Computed values

[GLLB-SC] Li₂Mg₃BiSbTe in P3m1, #156: calculated minimum direct gap minus fundamental gap from GLLB-SC = 0.17 eV
[GLLB-SC] Ba4As2Te in I-42d: calculated minimum direct gap minus fundamental gap from GLLB-SC = 0.00 eV